First-principles data

hybrid DFT (HSE06) run on Ag3 Co2 Pd1 Sc3 Zn3 in Imm2 (remark: doubtful) finished: ΔH_mix relative to ScPdAgZn (F-43m) and ScCoAgZn (F-43m) = -0.176 meV atom⁻¹